Calculated properties

RbCoBiCl6 (space group P312), (11-20) surface, 10.0 Å film by DFT-LDA → WF 5.36 eV
titanium vanadium oxide (TiVO4) (space group P21/m) by GGA-PBEsol (remark: without LO-TO splitting) → highest phonon wavenumber at q = 0 (without LO–TO splitting) 925 1/cm
magnesium platinum arsenide (MgPt5As) (space group P4/mmm), Si-for-As substitution (Si_As), 1 in 4 by GGA-PBEsol → substitution energy -1.16 eV
Hf4S5Se5Zr (space group P3m1), P-for-Se substitution (P_Se) (site 4 of 5), 1 in 15 by rVV10 (remark: doubtful) → total spin magnetic moment of the cell 0.163 μB, maximum local spin moment 0.031 μB
Na2MgZrSe4 (space group P2/m), neutral Zr vacancy, 32-atom cell, from the pure elements by GGA-PBEsol (remark: doubtful) → ΔEf 7.73 eV
Fe-Co compound Fe5Co3 (space group I4/mmm), (100) slab, 4.0 Å film by HSE → WF 4.82 eV
4Hb-tantalum disulfide by HSE06+D3(BJ) → DOS within ~0.4 eV of EF 0.405 states/eV per atom
Ge2Se3Sn6Te5 (space group Immm) by PET-OMAD-S (machine-learned potential) → highest zone-center phonon frequency of the computed cell 127.9 1/cm
V4ZnGeC2 (space group P-6m2) by MVS → computed energy gap 0.00 eV
hafnium tin sulfide (HfSnS4) (space group P3m1), Nb-for-Hf substitution (Nb_Hf) (site 1 of 2), 1 in 6 by r2SCAN+rVV10 → substitution energy 2.43 eV
Be-Hf compound Be2Hf (space group P6/mmm), (11-20) slab, 7.5 Å film by GGA-PBEsol → surface energy σ 2.77 J/m2
Pt-Au-Ga compound PtAuGa2 (space group P-3m1) by r2SCAN+SOC → DOS within ~0.4 eV of EF 0.339 states/eV per atom